Crystal; Space group; Case; Functional; Remark; Result
HfMnPdRh; F-43m, No. 216; -; r²SCAN; -; "N(E) within ~0.2 eV of EF 0.629 states/eV per atom; mean Fermi velocity ⟨vF⟩ 5.069 10⁵ m/s; spin polarization P close to the Fermi level 3.58 %; largest atomic spin magnetic moment 4.252 μB"
TiFeCoSi; F-43m, No. 216; -; PBEsol+SOC; -; "N(E) within ~0.2 eV of EF 0.502 states/eV per atom; largest atomic spin magnetic moment 0.578 μB; maximum on-site orbital magnetic moment (absolute value) 0.009 μB"
TiNbMoAl5; P4/mmm, No. 123; -; SOGGA; -; N(E) within ~0.2 eV of EF 0.636 states/eV per atom
Zr2CO; R-3m; on the lattice of Zr2CN; LDA; -; "N(E) within ~0.2 eV of EF 0.293 states/eV per atom; mean Fermi velocity ⟨vF⟩ 7.167 10⁵ m/s"
Ti2ZrVGe2; P-4m2; -; PBEsol+SOC; -; N(E) within ~0.2 eV of EF 0.901 states/eV per atom
AgCu2AsSe4; I-42m, No. 121; -; r²SCAN; -; N(E) within ~0.2 eV of EF 0.086 states/eV per atom
AgCuCl6; P312, No. 149; -; AM05+U; -; N(E) within ~0.2 eV of EF 1.054 states/eV per atom
TaTiGeSi3; C2, No. 5; -; LDA; -; N(E) within ~0.2 eV of EF 0.253 states/eV per atom
ZrNbF6; Fm-3m; on the lattice of TiNbF6; WC; doubtful: a missing or small moment may come from starting with too little spin, or none; N(E) within ~0.2 eV of EF 0.878 states/eV per atom
SnGe2C; R3m, No. 160; -; HSEsol; -; N(E) within ~0.2 eV of EF 0.019 states/eV per atom
Ru3Si; Fm-3m, No. 225; -; LDA; -; "N(E) within ~0.2 eV of EF 1.617 states/eV per atom; mean Fermi velocity ⟨vF⟩ 2.146 10⁵ m/s; spin polarization P close to the Fermi level 7.86 %; largest atomic spin magnetic moment 0.680 μB"
Ti4CO; P2/m, No. 10; -; HSE; -; N(E) within ~0.2 eV of EF 0.502 states/eV per atom
V2Re; P-3m1, No. 164; -; GGA-PBEsol; -; "N(E) within ~0.2 eV of EF 0.602 states/eV per atom; mean Fermi velocity ⟨vF⟩ 5.208 10⁵ m/s; Voigt–Reuss–Hill shear modulus 111.3 GPa; Hill Young's modulus EH 293.7 GPa; stiffness matrix element C11 420.6 GPa; stiffness matrix element C12 176.0 GPa"
MgCu2VTe4; I-42m, No. 121; at the lattice parameters of MgCu2SnTe4; optB88-vdW; -; "N(E) within ~0.2 eV of EF 0.513 states/eV per atom; spin polarization P close to the Fermi level 88.52 %; largest atomic spin magnetic moment 1.426 μB"
Mg3Cu2Ag3; P-62m, No. 189; -; HSE; -; N(E) within ~0.2 eV of EF 0.282 states/eV per atom
Cu2CoSnS4; I-42m, No. 121; -; AM05; not the ground state; "N(E) within ~0.2 eV of EF 0.458 states/eV per atom; spin polarization P close to the Fermi level -68.19 %; largest atomic spin magnetic moment 2.044 μB"
Cd2Ag3; Immm, No. 71; -4.5% uniaxial strain parallel to [001]; HSE; -; "N(E) within ~0.2 eV of EF 0.241 states/eV per atom; strain energy 9.904 meV atom⁻¹; σ_uniaxial (tensile > 0) -3.764 GPa"
Ga2InN2Sb; Cm; -; r²SCAN; -; N(E) within ~0.2 eV of EF 0.260 states/eV per atom
TiWB2; Amm2; -; r²SCAN; -; "N(E) within ~0.2 eV of EF 0.199 states/eV per atom; mean Fermi velocity ⟨vF⟩ 4.793 10⁵ m/s; Drude ħω_p (rms average over x, y and z) 3.755 eV; (ρλ)_avg over directions 19.88 10⁻¹⁶ Ω m²"
VTaMoRu; P4mm, No. 99; -; TPSS; -; "N(E) within ~0.2 eV of EF 0.430 states/eV per atom; mean Fermi velocity ⟨vF⟩ 3.807 10⁵ m/s"
ZrNbAlC; P-3m1, No. 164; -; LDA; -; N(E) within ~0.2 eV of EF 0.331 states/eV per atom
HfZrS2Se2; C2/m, No. 12; at the lattice parameters of HfVS2Se2; r²SCAN+rVV10; -; N(E) within ~0.2 eV of EF 0.041 states/eV per atom
InAlPSb; R3m; -2.4% biaxial strain in the (0001) plane; vdW-DF-C09; -; N(E) within ~0.2 eV of EF 0.107 states/eV per atom
HfNbCAl; P63mc, No. 186; -; HSE; -; N(E) within ~0.2 eV of EF 0.249 states/eV per atom
Y4PdZn2Al; R-3m; -; r²SCAN; -; N(E) within ~0.2 eV of EF 0.576 states/eV per atom
Zr2CrMn2Fe; C2/m, No. 12; -; PBEsol+SOC; doubtful; "N(E) within ~0.2 eV of EF 0.884 states/eV per atom; largest atomic spin magnetic moment 1.983 μB; maximum on-site orbital magnetic moment (absolute value) 0.038 μB"
Ti2Si2TeSe; P4mm, No. 99; at the lattice parameters of Zr2Si2TeSe; r²SCAN; doubtful: a control may not isolate what it is meant to, or may not be quite as described; N(E) within ~0.2 eV of EF 0.282 states/eV per atom
Au2HgGeTe4; I-42m, No. 121; +0.5% uniaxial strain parallel to [100]; r²SCAN; -; "N(E) within ~0.2 eV of EF 0.107 states/eV per atom; strain energy 0.067 meV atom⁻¹; σ_uniaxial (tensile > 0) 0.131 GPa"
V4GeSn3; Amm2, No. 38; -; rev-vdW-DF2; -; N(E) within ~0.2 eV of EF 1.149 states/eV per atom
PtAg4Sn; C2/m, No. 12; -; r²SCAN; doubtful; N(E) within ~0.2 eV of EF 0.277 states/eV per atom
W2IrPt; I4/mmm; -; r²SCAN; -; "N(E) within ~0.2 eV of EF 0.551 states/eV per atom; mean Fermi velocity ⟨vF⟩ 5.414 10⁵ m/s; Drude ħω_p (rms average over x, y and z) 6.552 eV; basal-plane Drude plasma energy ħω_p 7.060 eV; c-axis unscreened plasma energy 5.395 eV; (ρλ)_avg over directions 8.774 10⁻¹⁶ Ω m²"
HfTiNb8; Cmmm, No. 65; biaxially strained by +4.5% in the (010) plane; HSE; -; N(E) within ~0.2 eV of EF 1.084 states/eV per atom